Computed values

When a free-standing (1̄11) slab of monoclinic (P21/c) Hf₀.₅Zr₀.₅O₂ with 6 cation layers (Hf and Zr in alternate planes, bare, doped with 2 Sm for Hf and 1 O vacancy per 44 Å² cell, dopants in the outermost cation layer) is calculated with r2SCAN on r2SCAN+rVV10 geometries (remark: not checked against measurements), the E_sol(Sm), bixbyite Sm₂O₃ consumed, monoclinic HfO₂ released is -0.425 eV per Sm and the doping-induced change in the vacuum level difference (dopant-side surface minus opposite surface) is -1.25 eV.